Computed values

When a shorted capacitor of tetragonal (P4mm) BaTiO3 (001) between V(001) electrodes (17 cation planes thick, ending in TiO2, bcc V strained to fit the film, abrupt single-domain model) is calculated with r²SCAN+rVV10 (remark: not checked against measurements), the bulk-averaged out-of-plane polar cation–anion offset Δz<sub>bulk</sub> is 0.14 angstrom.
When an O vacancy (charge +1; the missing O was bonded to 2 Ga and 1 Zn; nearest metals Ga at 1.8 Å, Ga at 1.9 Å, Zn at 2.1 Å, Ga at 3.2 Å and In at 3.5 Å) in amorphous In-Ga-Zn oxide (In:Ga:Zn = 10:1:1) is calculated with r2SCAN (remark: not checked against measurements; a learned potential made the glass; it may ionize in a larger cell; this form is never the stable one in HSE06), the second-moment width √M<sub>2</sub> of the full In, Ga and H ESR hyperfine envelope is 46.4 mT, the overall ESR hyperfine broadening from In, Ga and H nuclei (standard deviation σ, single dominant nucleus excluded) is 37.2 mT and the spin-density participation ratio normalised to a cell of about 180 atoms is 0.069.
When Sb2 cluster on H-terminated Si(111) (one H per top Si atom) (lowest-lying isomer found, unreacted with the support) is calculated with PBEsol (remark: the same calculation in r2SCAN+rVV10 missed its lab check; rests on an intact structure that is metastable against reacting with the surface), the −E<sub>form</sub> per atom of the adsorbed cluster, relative to isolated adatoms (positive = stable) is 1.68 eV, the energy cost of splitting off one atom as an isolated adatom is 3.35 eV and the average energy per atom needed to remove all atoms of the cluster from the surface to vacuum as free atoms is 1.81 eV.
We ran r²SCAN + a Boltzmann size-effect model on C14 Laves phase LuOs<sub>2</sub> (J ∥ [-12-10] on (10-10), single crystal, Fuchs-Sondheimer-type diffuse surfaces with p = 0) (remark: not checked against measurements; its bulk resistivity comes from a calculation that missed its lab check; the mean free path is too short for Boltzmann transport to be reliable) and found that its electrical resistivity at T = 295 K for a square cross-section interconnect line with 5 nm width is 146 micro-ohm cm, its electrical resistivity at T = 295 K for a square cross-section interconnect line with 10 nm width is 131 micro-ohm cm and its electrical resistivity at T = 295 K for a square cross-section interconnect line with 20 nm width is 123 micro-ohm cm.
When the reaction O-H* + MoO2Cl2 → O-MoO2Cl* + HCl at a full inhibitor layer of butanethiol (bound by BuSH + OH* → C4H9S* + H2O; 2.7 per nm²) on amorphous TiO2 with 4.1 OH per nm² (1.46 nm² cell) is calculated with r²SCAN+rVV10 (remark: not checked against measurements; an unconfirmed saddle; one patch of a glass that a learned potential made), the E<sub>TS</sub> relative to the separated reactants is -0.60 eV, the E<sub>TS</sub> − E<sub>IS</sub>, with the adsorbed state as initial state (IS) is 0.71 eV and the increase in TS energy caused by the inhibitor, relative to the uninhibited surface, each at its best site is 0.27 eV.
When a P atom (in C4H10O3P; bonded to 3 O and C) of reacted BuPO3H2 (split into C4H10O3P (on Zr) and H (on O)) on hydroxylated (-111) surface of monoclinic ZrO<sub>2</sub> with 4.5 bridging OH groups per nm² (areal coverage of 0.75 per square nanometer) is calculated with r²SCAN ΔSCF on r²SCAN+rVV10 geometries (remark: not checked against measurements; other products may be lower), the core-level P 2p3/2 binding-energy shift (relative to P bonded to 3 O and C in gaseous BuPO3H2) is -1.44 eV, the initial-state part of the P 2p3/2 shift (relative to P bonded to 3 O and C in gaseous BuPO3H2) is -0.05 eV and the final-state (screening) part of the P 2p3/2 shift (relative to P bonded to 3 O and C in gaseous BuPO3H2) is -1.39 eV.
We ran HSE06 on Cu on Si's site in 4H-SiC (P63mc) (4H polytype, charge 0, spin 3/2, on the hexagonal site of Si, about C3v symmetry, nucleus: C with 4 Si at 1.88 to 1.90 Å, 4.77 Å from the atom with the most spin, mean of 3 alike) and found that its ¹³C hyperfine tensor eigenvalue with the smallest absolute value is 2.26 MHz, its principal ¹³C hyperfine coupling constant of intermediate magnitude is 2.32 MHz, its ¹³C hyperfine tensor eigenvalue with the largest absolute value is 5.56 MHz and its core contribution to A<sub>iso</sub>(¹³C) is -1.04 MHz.
We ran r2SCAN on interstitial hydrogen in amorphous indium gallium oxide (In:Ga = 3:1) (180-atom supercell, sample 1) (remark: a learned potential made the glass; not checked against measurements; the RPA puts such levels lower in energy) and found that its thermodynamic transition level (+1/-1) below E<sub>C</sub> (most favorable site per charge state, only hydride configurations at q = -1) is -1.29 eV and its E<sub>C</sub> − ε(+1/-1) with each charge state at its lowest-energy site is -0.85 eV.
We ran harmonic transition-state theory on r²SCAN+rVV10//rev-vdW-DF2 on CH<sub>2</sub>CHCHCHCCH_ads → CHCHCHCHCCH_ads + H_ads on aluminum-terminated theta-phase CuAl<sub>2</sub>(001) (remark: the same calculation in rev-vdW-DF2 missed its lab check on barriers) and found that its log10(k<sub>1</sub>/s⁻¹), forward step, T = 200 °C is -1.0, its log10(k<sub>1</sub>/s⁻¹), forward step, T = 300 °C is 1.5, its log10(k<sub>1</sub>/s⁻¹), forward step, T = 400 °C is 3.2, its 300 °C reverse rate constant per site at unit coverages, log10(k/s⁻¹) is 1.2 and its common logarithm of the reaction probability per molecule striking the surface from the gas at 300 °C is 0.0.
We ran CCSD(T)//ωB97X-D3(BJ) on the gas-phase ion-pair formation e⁻ + CoCp(CO) → Co(CO)⁺ + Cp⁻ + e⁻ (remark: not checked against measurements; some of this molecule's thresholds have a large triples correction) and found that its 0 K thermochemical limit for the reaction is 9.32 eV.
We ran HSE06 on an interstitial O<sub>2</sub> molecule in amorphous In-Ga-Zn oxide (In:Ga:Zn = 3:1:1) (site beside a cavity, triplet O<sub>2</sub> when q = 0, no metal–O bond at either end) (remark: a learned potential made the glass; not checked against measurements, and a related check on crystals missed; one site in one model; includes a lasting rearrangement of the glass) and found that its trap depth E<sub>c</sub> − E<sub>t</sub> (0/2-) is 0.11 eV, its trap depth E<sub>c</sub> − E<sub>t</sub> (0/-) is 0.28 eV and its trap depth E<sub>c</sub> − E<sub>t</sub> (-/2-) is -0.06 eV.
We ran optB88-vdW//rev-vdW-DF2 on the reaction Ru(chd)(CO)* → Ru(CO)* + chd* on Ru(10-15) (chd: 1,3-cyclohexadiene) (remark: the same calculation in rev-vdW-DF2 missed its lab check) and found that its forward barrier E<sub>a</sub>,fwd, referenced to the adsorbed reactant is 0.64 eV.